Computed values

Formula, Theory, Remark, Thermochemical threshold energy at 0 K [eV]
gas-phase DEA reaction CH3Br + e⁻ → CH3⁻ + Br, ωB97M-V//ωB97X-D3(BJ), not checked against measurements, 2.85
gas-phase dissociative electron attachment e⁻ + VCl3(SMe) → VCl3 + SMe⁻, r²SCAN-D4//ωB97X-D3(BJ), not checked against measurements, 0.92
the gas-phase dissociative ionization e⁻ + MgH(NHMe) → Mg(NHMe)⁺ + H + 2 e⁻, PBE0-D3(BJ)//ωB97X-D3(BJ), not checked against measurements, 9.90
reaction SiF2Cl(g) + e⁻ → SiFCl⁺(g) + F(g) + 2e⁻, CCSD(T)//ωB97X-D3(BJ), not checked against measurements, 14.70